First-principles data

Crystal & Theory & r(Sc···Cl) of the scissile bond in the transition structure [Å] & d(Al–Cl) at the transition state for the incipient bond [Å] & Magnitude of the imaginary frequency at the transition state in the rigid-slab approximation [cm^-1] & net Bader charge of the adsorbate at the transition state [e] & ZPE correction to Ea,fwd [eV] \\
\hline
surface reaction Al(CH3CH(CH2)CH3)2(ads) + ScCl3(ads) → Al(CH3CH(CH2)CH3)2Cl(ads) + ScCl2(ads) on Al/Sc-terminated Al3Sc(111) & rev-vdW-DF2 & 4.10 & 2.67 & 37 & -0.78 & -0.02 \\